Computed values

1. Al1 K1 Se2 in I-42d, pressure: 8 GPa: WC V/N 22.8 Å3/atom
2. Mg2Cd2S2SeTe in Amm2: DFT-PBEsol V/N 26.8 Å3/atom